{"formula": "ZnBe4Ti", "sg": "#65", "xc": "r2SCAN", "net magnetization [μB/atom]": 0.00}
{"formula": "MnLu2Se4", "sg": "#227", "xc": "r²SCAN+rVV10", "calculated bandgap [eV]": 1.60}
{"formula": "FeCoAs2", "sg": "P21/m", "xc": "r2SCAN", "net magnetization [μB/atom]": 0.00}
{"formula": "LiH2PO4", "sg": "#43", "expt.": "LiH2PO4 (Pna21): formation enthalpy = -1586.6 kJ/mol (298 K)", "xc": "HSE06", "formation enthalpy [eV atom⁻¹]": -1.87}
{"formula": "Ta2LuTlO8", "sg": "#3", "xc": "r2SCAN", "atomic volume [Å³/atom]": 12.6}
{"formula": "AlEuSiN3", "sg": "#9", "xc": "r²SCAN+U, with Eu²⁺ and U = 5 eV", "r2SCAN+U band gap including 4f electrons [eV]": 2.27}
{"formula": "KCN", "sg": "#44", "xc": "HSE06", "calculated min. direct gap [eV]": 7.55}
{"formula": "Rb2CoPdF6", "sg": "Fm-3m", "xc": "r²SCAN+U", "atomic volume [Å³/atom]": 15.1}
{"formula": "Rb2PtAs2", "sg": "Cmcm", "xc": "HSE06", "calculated bandgap [eV]": 1.28}
{"formula": "Th2SrO2N2", "sg": "#166", "xc": "G0W0 with the Bethe-Salpeter equation (from r²SCAN)", "remark": "estimated for the indirect exciton, with the direct one at 3.19 eV", "calculated G0W0+BSE optical gap [eV]": 2.78}
{"formula": "NiBeB", "sg": "F-43m", "xc": "PBE", "formation enthalpy [eV atom⁻¹]": -0.10}
{"formula": "In2BaTe4", "sg": "#66", "xc": "HSE06", "calculated min. direct gap [eV]": 1.85}